DFT results

TiAgZnIn [P4mm], (110) face, 6.3 Å film | r²SCAN | DOS near EF (about ±0.2 eV): 0.814 states/eV per atom
Y2ScZr3N6 [C2/m], (010) surface, 9.8 Å film | GGA-PBEsol | DOS near EF (about ±0.2 eV): 0.430 states/eV per atom
Ti₃RhZn₂ [P4mm], (110) face, 8.8 Å film | BLYP | DOS near EF (about ±0.2 eV): 1.044 states/eV per atom
V₂Rh₃ [Immm], (001) face, 13.7 Å film | r2SCAN+SOC | DOS near EF (about ±0.2 eV): 1.030 states/eV per atom
BaNi2Si [Pmmn], (100) surface, 10.0 Å film | DFT-LDA | DOS near EF (about ±0.2 eV): 0.620 states/eV per atom
MoRu₄Co [P6̄m2], (112̄0) face, 8.1 Å film | r2SCAN+rVV10 | DOS near EF (about ±0.2 eV): 1.025 states/eV per atom | spin polarization near EF: 1.48 % | largest atomic spin magnetic moment: 2.114 μB
TiRu₅Al₄ [P4/mmm], (110) face, 8.5 Å film | GGA-PBEsol | DOS near EF (about ±0.2 eV): 0.899 states/eV per atom
TiV2Se6 [C2/m] | HSE06+D3(BJ) (remark: doubtful: the cells may be in different spin or electronic states, so their differences needn't come from the stated change) | DOS near EF (about ±0.2 eV): 0.245 states/eV per atom | spin polarization near EF: 59.94 % | largest atomic spin magnetic moment: 1.566 μB
L12 AgCu3 [Pm-3m], (111) surface, 6.4 Å film | r²SCAN (remark: doubtful: the k-mesh, or the interpolation on it, may be too coarse) | DOS near EF (about ±0.2 eV): 0.556 states/eV per atom
PtAg2Cu3 [R3m] | HISS | DOS near EF (about ±0.2 eV): 0.247 states/eV per atom
InSn₅, slab cut parallel to the (010) plane, about 14 Å thick ({110} on the underlying tetragonal axes), with Ge for the outermost Sn | GGA-PBEsol | DOS near EF (about ±0.2 eV): 0.473 states/eV per atom
FeCo8 [I4/mmm], (100) surface, 3.7 Å film | r²SCAN | DOS near EF (about ±0.2 eV): 0.986 states/eV per atom | spin polarization near EF: -70.39 % | largest atomic spin magnetic moment: 2.763 μB
LiCaSn [P6̄m2], (112̄0) face, 4.9 Å film | GGA-PBEsol | DOS near EF (about ±0.2 eV): 0.489 states/eV per atom
Sc₂PdSi₂, slab cut parallel to the (100) plane, about 13 Å thick (on the ordered crystal's own axes) | r²SCAN | DOS near EF (about ±0.2 eV): 0.585 states/eV per atom
VPd₇ [I4/mmm], (100) face, 7.7 Å film | HSE | DOS near EF (about ±0.2 eV): 0.455 states/eV per atom
body-centered cubic Sr, (111) face, 8.1 Å film | r²SCAN | DOS near EF (about ±0.2 eV): 1.567 states/eV per atom
HfInSe2 [R3m], (11-20) surface, 3.6 Å film | GGA-PBEsol | DOS near EF (about ±0.2 eV): 0.414 states/eV per atom
PdAu, slab cut parallel to the (100) plane, about 9 Å thick ({0001} on the underlying hexagonal axes), with Hg for the outermost Au | r²SCAN (remark: doubtful: the cells may differ in a second way, such as a distortion that only some of them made, so their differences needn't come from the stated change) | DOS near EF (about ±0.2 eV): 0.508 states/eV per atom
Ti2Fe [I4/mmm] | DFT-LDA | DOS near EF (about ±0.2 eV): 1.215 states/eV per atom | mean carrier speed at the Fermi energy: 2.368 10⁵ m/s
AgAl₇ [R3̄m], (112̄0) face, 7.2 Å film | DFT-LDA | DOS near EF (about ±0.2 eV): 0.387 states/eV per atom
PtNiCu₆ [C2/m], (010) face, 9.1 Å film | HSE (remark: doubtful) | DOS near EF (about ±0.2 eV): 0.270 states/eV per atom
NbPdSi [P6̄2m] | DFT-LDA | DOS near EF (about ±0.2 eV): 0.847 states/eV per atom
AuCu4 [I4/m], (110) surface, 4.1 Å film | r2SCAN+SOC | DOS near EF (about ±0.2 eV): 0.268 states/eV per atom
Sr5MgIn4 [P4/mmm], (110) surface, 8.6 Å film | r²SCAN | DOS near EF (about ±0.2 eV): 0.791 states/eV per atom
Ti3MoSi4 [Cmc21], (010) surface, 9.9 Å film | GGA-PBEsol | DOS near EF (about ±0.2 eV): 0.752 states/eV per atom
LaNiO₃ [R3̄c] | GGA-PBEsol | DOS near EF (about ±0.2 eV): 0.390 states/eV per atom
WRh₃ [I4/mmm], (100) face, 3.8 Å film | GGA-PBEsol | DOS near EF (about ±0.2 eV): 1.333 states/eV per atom
MgTaRh2 [I4/mmm] | rev-vdW-DF2 | DOS near EF (about ±0.2 eV): 0.381 states/eV per atom | mean carrier speed at the Fermi energy: 5.206 10⁵ m/s
HfTi₂C₃ [I4/mmm] | HSE | DOS near EF (about ±0.2 eV): 0.093 states/eV per atom
BaRu₂Ge₂ [Fddd], (100) face, 6.3 Å film | GGA-PBEsol | DOS near EF (about ±0.2 eV): 0.867 states/eV per atom
HfSbSe₄ [C2/m], 2D slab, 1 layer | r2SCAN+D3(BJ) | DOS near EF (about ±0.2 eV): 0.341 states/eV per atom
W₃RuIr₂ [P4/mmm], (101) face, 5.4 Å film | vdW-DF-C09 | DOS near EF (about ±0.2 eV): 0.812 states/eV per atom